Computed values

Calculations on an O atom (bonded to 2 Ga and 1 Zn at 1.88 to 1.97 Å) in amorphous InGaZnO4 with a low mass density of 4.75 g cm⁻³ (defect-free, quenched sample 4) with LAK on r2SCAN geometries (remark: such values missed their lab check; a learned potential made the glass) yield a quadrupole coupling C_Q of ¹⁷O of 3.93 MHz. With HSE06 on r2SCAN geometries, we obtain for an O atom (bonded to 3 Ga; 3.87 Å from the defect) at interstitial H (charge -1; as H on metal; nearest metals Ga at 1.6 Å, Ga at 2.8 Å, Ga at 2.9 Å, Ga at 3.0 Å and Ga at 3.2 Å) in amorphous Ga2O3 (remark: such values missed their lab check; a learned potential made the glass; usually not the lowest form at this charge) a quadrupole coupling C_Q of ¹⁷O of 5.58 MHz.